With r²SCAN+rVV10, we obtain for NaLiMgTe2 [P3m1] an energy of formation of -1.13 eV per atom.
With r²SCAN+rVV10, we obtain for RhAs4 [P21/m] an energy of formation of -0.33 eV per atom.
Calculations on Mg₅VO₆ [P4/mmm, tetragonal] with DFT-HSE06 yield a calculated band gap of 2.50 eV.
With G₀W₀@r²SCAN, we obtain for LiB₃O₅ (LBO) [P2₁, monoclinic] a calculated least direct gap by G0W0 with spin-orbit coupling of 11.76 eV and a calculated excess of the least direct gap over the band gap by G0W0 with spin-orbit coupling of 0.08 eV.
Calculations on GeSi2Se6 [I-42d] with r²SCAN+rVV10 yield a volume of 26.1 Å³ per atom.
Calculations on Mg₂OF₂ [R3̄m, rhombohedral] with r²SCAN+rVV10 yield a shear modulus of 35 GPa and a Young's modulus of 87 GPa.
Calculations on Cr₂Ge [Pnma, orthorhombic] with DFT-r2SCAN yield a density of 6.69 g/cm³, an energy above competing phases of -7 meV/atom, a cohesive energy of 3.63 eV/atom and a states at Fermi level of 0.43 per eV per atom.
With DFT-r2SCAN, we obtain for Cr₃Mn₃In₂ [P4/mmm, tetragonal] a net moment of 0.04 μB per atom.
Calculations on Mn₅CP₂ [Pnma, orthorhombic] with r²SCAN+rVV10 yield a net moment of 0.00 μB per atom.
Calculations on Ca₃Y₂Sb₄ [P2₁2₁2₁, orthorhombic] with DFT-r2SCAN yield a density of 4.82 g/cm³, an energy above competing phases of 26 meV/atom and a cohesive energy of 4.03 eV/atom.
With PET-MAD, harmonic, on a structure that the potential relaxed and DFT didn't, we obtain for ZnIn₂SnO₆ [Pcca, orthorhombic] a lowest optical phonon at Γ (negative if imaginary) by a learned potential of 82 cm⁻¹, a highest phonon at Γ without the LO shift by a learned potential of 665 cm⁻¹, a lowest phonon among the waves that double the cell (negative if imaginary) by a learned potential of 49 cm⁻¹, a most imaginary phonon (negative, or 0 if there is none) by a learned potential of 0 cm⁻¹, a top of the phonon spectrum by a learned potential of 680 cm⁻¹ and a mean phonon frequency by a learned potential of 335 cm⁻¹.
Calculations on Sr₄CaO₅ [I4/m, tetragonal] with DFT-r2SCAN yield a volume of 16.5 Å³ per atom.